crystal & case & functional & remark & result \\
\hline
the reaction Mo(CH2CHCH2)4* + O* → Mo(CH2CHCH2)3(CH2CHCH)* + OH* on Mo(110) & - & harmonic transition-state theory on rev-vdW-DF2 & this method missed its lab check on barriers & log10 of the forward rate constant in s⁻¹ (200 °C, per site at unit coverages) -0.8; log10 of the forward rate constant in s⁻¹ (300 °C, per site at unit coverages) 1.5; log10 of the forward rate constant in s⁻¹ (400 °C, per site at unit coverages) 3.0; log10 of the backward rate constant in s⁻¹ (300 °C, per site at unit coverages) -26.8 \\
dissociation of adsorbed BHOC(CH$_{3}$)(CHC(CH$_{3}$)(O)) into acac* and BH* on Ru(10-11) & acac: acetylacetonate & harmonic transition-state theory on r2SCAN+rVV10//rev-vdW-DF2 & the same calculation in rev-vdW-DF2 missed its lab check on barriers; a lower path, on which other bonds change too, may exist; the barrier may be too low, as DFT didn't follow the whole path & log10 of the forward rate constant in s⁻¹ (200 °C) 2.4; log10 of the forward rate constant in s⁻¹ (300 °C) 4.3; log10 of the forward rate constant in s⁻¹ (400 °C) 5.7; log10 of the backward rate constant in s⁻¹ (300 °C, per site at unit coverages) -0.2 \\